Simulation summary

Formula & Space group & Case & Method & Electron affinity [eV] & measured \\
\hline
cubic Cs2KIrH6(110) & Fm-3m, no. 225 & 12.4 Å thick film & MGGAC & 0.74 & - \\
orthorhombic Sr2GeO4 (strontium orthogermanate) & Fddd, no. 70 & (010) surface, 5.2 Å thick film & optB86b-vdW & 2.95 & - \\
monoclinic Ca2AlGeAs(010) & P2_1/m, no. 11 & 12.7 Å thick film & HSEsol & 2.97 & - \\
monoclinic ordered SnS0.2Se0.8(110) & C2/m, no. 12 & 7.9 Å thick film & LDA & 3.99 & - \\
tetragonal ordered Mg0.4Cd0.6Te(100) & I-4m2, no. 119 & 9.2 Å thick film & r²SCAN & 3.53 & - \\
tetragonal ordered Mg0.2Zn0.8Se(100) & I-4, no. 82 & 18.0 Å thick film & HSE & 4.30 & - \\
monoclinic Ag2B2SSe3(100) & C2, no. 5 & 4.5 Å thick film & GGA-PBEsol & 4.46 & - \\
stannite-type Cu2CdSiTe4(100) & - & 15.2 Å thick film & TM & 4.59 & - \\
MgBe2N2 & P-3m1 & (10-11) surface, 6.8 Å film & PBEsol+D3 & 1.15 & - \\
monoclinic Rb2HOBr(010) & P2_1/m, no. 11 & 4.4 Å thick film & r²SCAN+rVV10 & 1.15 & - \\
tetragonal sodium thioantimonate(001) & - & 10.8 Å thick film & r²SCAN & 3.89 & - \\
monoclinic Cd3Se2Te(010) & Cc, no. 9 & 3.8 Å thick film & vdW-DF-cx & 3.93 & - \\
rhombohedral Rb2K2CdP2(11-20) & R-3m, no. 166 & 8.7 Å thick film & GGA-PBEsol & 2.42 & - \\
trigonal Ga3BN3P(11-20) & P3m1, no. 156 & 6.4 Å thick film & WC & 3.89 & - \\
RbAgH2Br4 & I222 & (010) surface, 8.1 Å film & GGA-PBEsol & 2.77 & - \\
trigonal Ca2H3Br(11-20) & P-3m1, no. 164 & 11.6 Å thick film & SCAN & 1.06 & - \\
SrHN & Pnma & (010) surface, 5.8 Å film & GGA-PBEsol & 1.98 & - \\
monoclinic Na2HgF4(010) & C2/m, no. 12 & 8.5 Å thick film & BEEF-vdW & 4.30 & - \\
orthorhombic Sr2MgSb2(110) & Cmc2_1, no. 36 & 9.2 Å thick film & GGA-PBEsol & 2.34 & - \\
Sc2Te3 & P21/m & (010) surface, 4.1 Å film & r²SCAN & 4.32 & - \\
monoclinic Sr2AuN(110) & P2_1/m, no. 11 & 8.9 Å thick film & r²SCAN & 1.77 & - \\
ceria (CeO2) & Fm-3m & (111) surface, 6.2 Å film & PBEsol+D3(BJ) & 4.36 & CeO2 (Fm-3m): electron affinity 4 eV (from conduction band minimum versus vacuum) \\
Ge6SiC & R3m & (11-20) surface, 7.6 Å film & r²SCAN & 4.64 & - \\
rhombohedral Ba2AuO2Br(11-20) & R-3m, no. 166 & 8.6 Å thick film & r²SCAN+D4 & 1.12 & - \\